FeCaNaN2 in P2_12_12_1 was studied in DFT (r2SCAN), where its theoretical least direct gap equals 1.47 eV.
Sr2Ti3O8 in C2/m was studied in hybrid DFT (HSE06), where its theoretical least direct gap equals 4.66 eV.